Calculated properties

| crystal | symmetry | method | result |
|---|---|---|---|
| Ba4GaSbO8 | Cmmm | DFT-r2SCAN | electron mass (along a) 0.44 m_e; electron mass (along b) 0.45 m_e; electron mass (along c) 0.45 m_e |
| HfCoAl2 | Cmcm | DFT-r2SCAN | reflectance (450 nm) 52 %; reflectance (550 nm) 53 %; reflectance (633 nm) 55 %; reflectance (650 nm) 54 % |
| PrCo2B2 | I4/mmm | DFT-r2SCAN | volume 12.9 Å³/atom |
| Sc4Ni2RhZn | R-3m | DFT-r2SCAN | interband ε2 (3 eV) 8.9; interband ε2 (5 eV) 8.8 |
| Sc2HfAl6 | P6/mmm | DFT-r2SCAN | unscreened plasma energy of free electrons 4.43 eV; least unscreened plasma energy over polarisations 3.06 eV; lowest plasmon 15.84 eV; sunlight absorbed by an opaque piece 44 %; daylight through a 10 nm film 24 %; width of hyperbolic range 0.00 eV |
| ScMg2Cu9 | R-3m | DFT-r2SCAN | plasma frequency 5.39 eV; rms Fermi velocity 5.76 ×10⁵ m/s; resistivity times mean free path 10.7 ×10⁻¹⁶ Ω m²; lowest plasma frequency 4.51 eV; highest plasma frequency 6.83 eV; resistivity times mean free path along best axis 7.10 ×10⁻¹⁶ Ω m² |
| BaCePt2As2 | P-3m1 | DFT-r2SCAN | magnetisation 0.064 T; spin polarisation at Fermi level 74 % |
| KBiCd2F8 | Pmmm | r²SCAN shifted to the HSE06 gap + spin-orbit coupling | refractive index at 589 nm (along a) 1.66; refractive index at 589 nm (along b) 1.68; refractive index at 589 nm (along c) 1.68 |
| C10H12Cl2O4 | P21/c | r²SCAN+rVV10 shifted to the HSE06 gap | refractive index at long wavelengths 1.75; electronic permittivity 3.05; refractive index at 589 nm 1.81; birefringence at long wavelengths 0.419; birefringence at 589 nm 0.551; onset of direct absorption at 1 per μm 3.52 eV |
| Pd14PtSe | Amm2 | DFT-r2SCAN | states at the Fermi level per eV per atom of its element (Pd 4d) 1.28; states at the Fermi level per eV per atom of its element (Pt 5d) 1.49; states at the Fermi level per eV per atom of its element (Se 4p) 0.58 |
| C8H13NO3S | P21 | DFT-r2SCAN | r2SCAN gap without the coupling 4.12 eV |
| KAsO2 | Pbcm | DFT-r2SCAN | electrons per atom (filled shells, O 2p) 5.0; band centre from the valence band top (filled shells, O 2p) -2.42 eV |
| C11H10Cl2N2O9 | P21212 | DFT-HSE06 | calculated band gap 4.45 eV |
| Cu2MgSn3S8 | R-3m | DFT-r2SCAN | gap slope with pressure 64.5 meV/GPa; calculated gap slope with log volume -4.48 eV; calculated least direct gap slope with log volume -5.08 eV; hydrostatic bulk modulus 69.5 GPa |
| BaZnCl4 | Pbcn | r²SCAN+rVV10 | gap slope with pressure 36.6 meV/GPa; calculated gap slope with log volume -1.03 eV; calculated least direct gap slope with log volume -1.03 eV; hydrostatic bulk modulus 28.2 GPa |
| C4H14Li2O12P4 | C2/c | r²SCAN+rVV10 | electron effective mass 0.73 m_e |